GGA-PBEsol predicts that a Pb-for-Sr substitution in cubic strontium tantalum oxide Sr6TaO8 (Fm-3m) (1 in 12) has an energy of substitution of 2.52 eV.
WC predicts that an In-for-Pd substitution in orthorhombic K2PdF3Cl (Amm2) (1 in 4) (remark: doubtful: it includes the strain energy of another functional's geometry) has an energy of substitution of -1.78 eV.
HSE gives a Mn-for-Rh substitution (site 1 of 2) in tetragonal intermetallic La8Rh5Co (I-4) (1 in 10) (remark: doubtful: the cells may be in different spin or electronic states, so their differences needn't come from the stated change) an energy of substitution of 1.59 eV.
rVV10 gives a Sn-for-Bi substitution in cubic Ga4As3Bi (P-43m) (1 in 4) (remark: doubtful: it includes the strain energy of another functional's geometry) an energy of substitution of 0.09 eV.
r2SCAN-L predicts that a Sb-for-W substitution in trigonal tantalum tungsten nitride Ta2WN3 (P3) (1 in 6) (remark: doubtful: it includes the strain energy of another functional's geometry) has an energy of substitution of 2.99 eV.
GGA-PBEsol gives a Sn-for-Bi substitution in trigonal intermetallic Hf3Zr3ZnBi2 (P31m) (1 in 12) an energy of substitution of -0.37 eV.
GGA-PBEsol predicts that Mg substituting for Mn in MnCo2Al (Fm-3m) (1 in 8) has an energy of substitution of 0.77 eV.
r²SCAN predicts that Hg substituting for Na in NaNbO3 (R3c) (1 in 8) has an energy of substitution of 4.64 eV.
GGA-PBEsol gives a Cu-for-Ge substitution (5-fold site) in post-titanite CaGe2O5 (1 in 8) an energy of substitution of 5.04 eV.
GGA-PBEsol predicts that Pt substituting for Pd (11-fold site) in BaPd4B (Pnma) (1 in 16) has an energy of substitution of -0.17 eV.
GGA-PBEsol gives Cd substituting for Zn in Cu3Zn (I4/mmm) (1 in 9) an energy of substitution of 0.65 eV.
GGA-PBEsol gives a Zn-for-Al substitution (next to 3 As and 1 Sb) in monoclinic In5Al2As4Sb3 (Cm) (1 in 6) an energy of substitution of 0.47 eV.